Computed values

Formula; System; Method; Remark; Result
O-vacancy defect near the SiO2–4H-SiC(11-20) interface; interface 2, depth 1.7 Å into a-SiO2, 2 silicon neighbors; HISS; "one site in one model; the defect moves or rebonds away from this site; the same calculation in HSE06 missed its lab check"; "effective correlation energy U (negative for negative-U behavior), charge state +1 0.03 eV; effective correlation energy U (negative for negative-U behavior), charge state 0 2.45 eV"
an interstitial O2 molecule in amorphous InGaZnO4 (cooled at 3 K/ps); mean over sites beside voids; DFT-HSE06; "a learned potential made the glass; not checked against measurements, and a related check on crystals missed"; effective two-electron correlation energy (U_eff) 0.22 eV
(O2)_i in a-GaZnO (Ga:Zn = 1:2); next to a void, where at charge 0 it settles as molecular O2 in the triplet state, one O lacking metal bonds and the other forming a 2.48 Å bond to Zn; DFT-r2SCAN; "a learned potential made the glass; not checked against measurements, and a related check on crystals missed; one site in one model; includes a lasting rearrangement of the glass"; effective two-electron correlation energy (U_eff) -0.03 eV
N on O's site in amorphous In-Ga-Zn oxide (In:Ga:Zn = 2:3:1); at an O site originally bonded to Ga at 1.98 Å, In at 2.14 Å, In at 2.20 Å, In at 2.28 Å; DFT-r2SCAN; "a learned potential made the glass; not checked against measurements, and a related check on crystals missed; a single hole may be bound too weakly; one site in one model"; effective two-electron correlation energy (U_eff) -0.79 eV
interstitial H near the interface of Si3N4 on Si(001); 1.0 Å into the Si from interface 1, bonded to 1 N at charge +1, bonded to 1 Si at charge -1; TASK; "one site in one model; the same calculation in HSE06 missed its lab check"; effective correlation energy U (negative for negative-U behavior), charge state 0 -0.51 eV
peroxide defect formed by hole self-trapping (charge state +2) in a-Ga2O3; in the few-Å vicinity of a VBM O atom, initially threefold coordinated by Ga (1.78, 1.92, 1.94 Å); DD-PBE0; "a learned potential made the glass; not checked against measurements, and a related check on crystals missed; a single hole may be bound too weakly; one site in one model; a lower form of another sort isn't counted"; effective two-electron correlation energy (U_eff) -1.49 eV
peroxide O-O dimer (self-trapped holes, defect charge +2) in amorphous In-Zn-O (5:1 In:Zn); on atoms within a few Å of an O site at the top of the valence band, originally bonded to Zn at 1.97 Å, Zn at 1.99 Å, In at 2.11 Å, In at 2.28 Å; HSE06 (relaxed in HSE06); "a learned potential made the glass; not checked against measurements, and a related check on crystals missed; one site in one model"; effective two-electron correlation energy (U_eff) -0.58 eV
Si dangling bond (backed by two Si and one O) near the interface of SiO2 on Si(001) under 1.5% biaxial compression; distance from interface 2 into the Si: 0.8 Å; TASK; "one site in one model; the same calculation in HSE06 failed its lab check"; effective correlation energy U (negative for negative-U behavior), charge state 0 0.85 eV
an interstitial O2 molecule in amorphous In-Ga-Zn oxide (In:Ga:Zn = 3:2:1); at a site beside a void where it rests at charge 0 as a triplet O2 molecule, with O bonded to no metal, and O bonded to In at 2.39 Å; DD-PBE0; "a learned potential made the glass; not checked against measurements, and a related check on crystals missed; one site in one model"; effective two-electron correlation energy (U_eff) 0.28 eV
missing O atom near the interface of amorphous SiO2 with amorphous InGaZnO4, atomistic model 2; a-SiO2 side, 0.5 Å from interface 2, local coordination 1 Si + 2 Zn; TASK; "one site in one model; includes a wider rearrangement of the stack; not converged with the cell's size; the same calculation in HSE06 missed its lab check"; effective correlation energy U (negative for negative-U behavior), charge state +1 -1.93 eV
V_O near the a-Al2O3/a-InGa3Zn2O8 interface; 4.9 Å from interface 1 in a-InGa3Zn2O8, coordinated by 1 Ga, 1 In and 1 Zn; DFT-HSE06; "one site in one model; a lower structure may be missing; this method missed its lab check"; effective correlation energy U (negative for negative-U behavior), charge state +1 0.00 eV
H interstitial near the interface of SiO2 and Si0.75Ge0.25(110) strained to Si; 0.1 Å into the Si0.75Ge0.25 from interface 2, bonded to 1 O at charge +1, bonded to 1 Si at charge -1; DFT-HSE06; "one site in one model; its depth differs with its charge; this method missed its lab check"; effective correlation energy U (negative for negative-U behavior), charge state 0 -0.66 eV
V_O near the a-Al2O3/a-InGaZn4O7 interface; 5.0 Å from interface 2 in a-InGaZn4O7, coordinated by 1 Ga, 3 In and 1 Zn; DFT-r2SCAN; "one site in one model; not converged with the cell's size; a lower structure may be missing; the same calculation in HSE06 missed its lab check"; effective correlation energy U (negative for negative-U behavior), charge state +1 -0.06 eV
interstitial O in amorphous In-Ga-Zn-O with an In:Ga:Zn atomic ratio of 4:1:1; site whose q = 0 optimized structure is a peroxide, cation distances 2.12 and 2.29 Å (both In) for one O, 2.07 Å (Ga), 2.17 Å (In) and 2.49 Å (In) for the other; DFT-HSE06; "a learned potential made the glass; not checked against measurements, and a related check on crystals missed; a single hole may be bound too weakly; one site in one model; includes a lasting rearrangement of the glass"; effective two-electron correlation energy (U_eff) -0.58 eV
N vacancy close to the SiO2/GaN interface for the two polar orientations of GaN; d = 1.3 Å from interface 1 into GaN, (0001) Ga-face of GaN abutting SiO2, NN: 4 Ga; DFT-HSE06; "one site in one model; the defect moves or rebonds away from this site; includes a wider rearrangement of the stack; this method missed its lab check"; "effective correlation energy U (negative for negative-U behavior), charge state 0 0.24 eV; effective correlation energy U (negative for negative-U behavior), charge state -1 1.31 eV; effective correlation energy U (negative for negative-U behavior), charge state -2 -0.12 eV"
N dopant at the O site of amorphous In-Ga-O with cation ratio In:Ga = 3:1; O site with d(O–Ga) = 1.82 Å and d(O–In) = 2.23, 2.24 Å in the defect-free cell; DD-PBE0; "a learned potential made the glass; not checked against measurements, and a related check on crystals missed; a single hole may be bound too weakly; one site in one model"; effective two-electron correlation energy (U_eff) -0.10 eV
interstitial O in amorphous In-Ga-Zn-O with an In:Ga:Zn atomic ratio of 1:3:6; at a site where it rests at charge 0 as a peroxide ion, with O bonded to Ga at 1.92 Å, Zn at 2.13 Å, Zn at 2.19 Å, and O bonded to Zn at 2.08 Å, Ga at 2.08 Å; DFT-r2SCAN; "a learned potential made the glass; not checked against measurements, and a related check on crystals missed; a single hole may be bound too weakly; one site in one model; includes a lasting rearrangement of the glass; a lower form of another sort isn't counted; the holes would rather be in the valence band"; effective two-electron correlation energy (U_eff) -0.61 eV